gaseous OsMe4⁻, doublet, anion of: tetramethylosmium
functional: ωB97M-V//ωB97X-D3(BJ)
quartet-state electronic energy with respect to the doublet state: 0.25 eV